DFT results

rev-vdW-DF2 predicts that NO coadsorbed with EtCp on Ru(0001) (EtCp preadsorbed at 1.9 nm⁻²) (simulation cell of 1.59 nm² in the surface plane) (remark: this method missed its lab check on clean surfaces) has an Ead (negative = bound) of -3.01 eV.
RPBE-D3//r2SCAN+rVV10 predicts that clean monoclinic ZrO2(-111) substrate after O3 adsorption (molecular adsorption, coverage 0.75 nm⁻²) has an energy of adsorption, negative when adsorption is favorable of -0.24 eV.
rev-vdW-DF2 gives InMe3 adsorbed on TiN(111), with a full layer of NH in the places of the next N (molecular adsorption, coverage 1.08 nm⁻²) (remark: not checked against measurements; an idealized termination) an energy of adsorption, negative when adsorption is favorable of -0.56 eV.
RPA@PBEsol//r2SCAN+rVV10 gives SiMe3(NMe2) adsorbed on β-Si3N4(0001) with 6.0 NH2 and 6.0 NH per nm² (coverage 0.67 per nm², intact) (remark: not checked against measurements) an energy of adsorption, negative when adsorption is favorable of -0.36 eV.
ωB97M-V//r2SCAN+rVV10 gives TaCl5 on hydroxylated α-cristobalite SiO2(101) with 4.9 Q3 silanols per nm² (molecular adsorption, coverage 0.61 nm⁻²) (remark: the same calculation in r2SCAN+rVV10 missed its lab check) an energy of adsorption, negative when adsorption is favorable of -1.21 eV.
RPBE-D3//r2SCAN+rVV10 predicts that GaEt3 adsorbed on Si(100)-(2×1), with one H on each dimer atom (molecular adsorption, coverage 0.85 nm⁻²) (remark: not checked against measurements) has an energy of adsorption, negative when adsorption is favorable of -0.56 eV.
r2SCAN+rVV10 gives SiHCl3 adsorbed on the hydroxylated (0001) surface of α-Al2O3, with 15.3 bridging OH groups per nm² (molecular adsorption, coverage 0.73 nm⁻²) (remark: not checked against measurements) an energy of adsorption, negative when adsorption is favorable of -0.48 eV.
rev-vdW-DF2 gives HMe-amd adsorbed on Rh(111) (HMe-amd: N,N'-dimethylacetamidine) (remark: this method missed its lab check) an Ead (negative = bound) of -2.05 eV and a ΔEf (vs. CH4(g), NH3(g), H2(g)) of 2.49 eV.
rev-vdW-DF2 predicts that SiFI3 adsorption on Ru/Si-terminated CsCl-type RuSi(110) (remark: this method missed its lab check; some starts fell apart, so it may be short-lived) has an Ead (negative = bound) of -1.13 eV and an energy of formation from HF(g), SiH4(g), HI(g) and H2(g) of -4.29 eV.
vdW-DF2 predicts that hexafluorobutadiene adsorbed on bare NiAl(110) (coverage 1.08 per nm², intact) (remark: the same calculation in r2SCAN+rVV10 missed its lab check; at best metastable, as a reacted form is lower in r2SCAN+rVV10) has an energy of adsorption, negative when adsorption is favorable of -0.39 eV.
ωB97M-V//r2SCAN+rVV10 predicts that HF adsorbed on amorphous HfO2 (F: 6.7 nm⁻²) (molecular adsorption, coverage 0.84 nm⁻²) (remark: not checked against measurements; one small patch, and a learned potential made the glass; the surface is metastable, as it has a lower form; at best metastable, as a reacted form is lower in r2SCAN+rVV10; a bond of the surface opens) has an energy of adsorption, negative when adsorption is favorable of -1.03 eV.
rev-vdW-DF2 predicts that CH3N(CH3)CH2CH2NCH2 adsorbed on the Ni/Si-terminated NiSi(111) surface (remark: this method missed its lab check) has an Ead (negative = bound) of -2.78 eV and a ΔEf (vs. CH4(g), NH3(g), H2(g)) of 3.41 eV.
RPBE//rev-vdW-DF2 gives C2H6 adsorbed on the Mo(321) surface (remark: the same calculation in rev-vdW-DF2 missed its lab check) an Ead (negative = bound) of 0.14 eV and an energy of formation from CH4(g) and H2(g) of 0.97 eV.
rev-vdW-DF2 gives Al(Me-AMD)(CH3)2 adsorbed on Al/Co-terminated CoAl(110) (Me-amd: N,N'-dimethylacetamidinate) (remark: this method missed its lab check; a bond is so stretched that an adsorbate may be little more than its pieces) an Ead (negative = bound) of -1.98 eV and a formation energy w.r.t. Al(s) + CH4(g) + NH3(g) + H2(g) of 2.61 eV.
HSE06-D3//r2SCAN+rVV10 predicts that SiCl4 adsorbed on bare hexagonal La2O3(0001) (coverage 0.83 per nm², intact) (remark: not checked against measurements; at best metastable, as a reacted form is lower in r2SCAN+rVV10) has an energy of adsorption, negative when adsorption is favorable of -2.22 eV.
r2SCAN+rVV10//rev-vdW-DF2 gives cod adsorbed on Ir(111) (cod: 1,5-cyclooctadiene) (remark: the same calculation in rev-vdW-DF2 missed its lab check) an Ead (negative = bound) of -2.54 eV and an energy of formation from CH4(g) and H2(g) of 6.67 eV.
RPA+rSE@PBEsol//r2SCAN+rVV10 predicts that NH3 on OH/H-terminated Ge(100)-(2×1), one of each per dimer, with the OH groups all on one side of the dimer row (molecular adsorption, coverage 0.78 nm⁻²) (remark: not checked against measurements) has an energy of adsorption, negative when adsorption is favorable of -0.67 eV.